AgIn0.9Al0.1O2 (R-3m), random alloy | r²SCAN | avg. NN spacing (In–O): 2.18 Å | avg. NN spacing (Al–O): 1.96 Å
Ca0.75Sc0.25Cu2Si2 (I4/mmm), random alloy | r²SCAN | avg. NN spacing (Ca–Cu): 3.18 Å | avg. NN spacing (Ca–Si): 3.06 Å | avg. NN spacing (Sc–Cu): 3.16 Å | avg. NN spacing (Sc–Si): 3.00 Å
Pt0.952Mo0.048S2 (P-3m1), random alloy | r2SCAN+rVV10 | avg. NN spacing (Pt–S): 2.39 Å | avg. NN spacing (Mo–S): 2.46 Å
(In0.375Ga0.625)2O3 (R-3c), random alloy | r²SCAN | avg. NN spacing (In–O): 2.16 Å | avg. NN spacing (Ga–O): 2.03 Å
Ge0.95Cd0.05Se (Pnma), random alloy | r2SCAN+rVV10 | avg. NN spacing (Ge–Se): 2.56 Å | avg. NN spacing (Cd–Se): 2.70 Å
SrMo0.75Cr0.25O4 (I41/a), random alloy | r²SCAN | avg. NN spacing (Mo–O): 1.77 Å | avg. NN spacing (Cr–O): 1.65 Å
Ge0.933Cr0.067Te (R3m), random alloy | r2SCAN+rVV10 | avg. NN spacing (Ge–Te): 3.00 Å | avg. NN spacing (Cr–Te): 2.90 Å
Mo0.5Nb0.5Se2 (R3m), random alloy | r2SCAN+rVV10 | avg. NN spacing (Mo–Se): 2.54 Å | avg. NN spacing (Nb–Se): 2.58 Å
(Ba0.357Sr0.643)2In2O5 (Ima2), random alloy | r²SCAN | avg. NN spacing (Ba–O): 2.77 Å | avg. NN spacing (Sr–O): 2.66 Å
Sn0.738Ge0.262O2 (P42/mnm), random alloy | r²SCAN | avg. NN spacing (Sn–O): 2.05 Å | avg. NN spacing (Ge–O): 1.93 Å
La(Cu0.25Rh0.75)2Si2 (I4/mmm), random alloy | r²SCAN | avg. NN spacing (Cu–Si): 2.42 Å | avg. NN spacing (Rh–Si): 2.42 Å
ZnSi0.25Ge0.75N2 (Pna21), random alloy | r²SCAN | avg. NN spacing (Si–N): 1.76 Å | avg. NN spacing (Ge–N): 1.86 Å
Al0.5Pd0.5F3 (R-3c), random alloy | r²SCAN | avg. NN spacing (Al–F): 1.82 Å | avg. NN spacing (Pd–F): 2.01 Å
CaSn0.5Rh0.5O3 (Pnma), random alloy | r²SCAN | avg. NN spacing (Sn–O): 2.05 Å | avg. NN spacing (Rh–O): 2.01 Å
Al0.933Ru0.067P (F-43m), random alloy | r²SCAN | avg. NN spacing (Al–P): 2.37 Å | avg. NN spacing (Ru–P): 2.28 Å
Al0.938Mo0.062N (P63mc), random alloy | r²SCAN | avg. NN spacing (Al–N): 1.89 Å | avg. NN spacing (Mo–N): 2.09 Å